Computed values

formula	system	functional	remark	activation energy from the adsorbed reactant [eV]
the reaction Rh(hfac)(CO)2* → Rh(CF3C(O)CC(CF3)O)(CO)2* + H* on Rh(211) precovered with 5.6 O per nm²	1.78 nm² cell, hfac: hexafluoroacetylacetonate	RPBE//rev-vdW-DF2	the reactant is unbound in this method, so this means little	2.00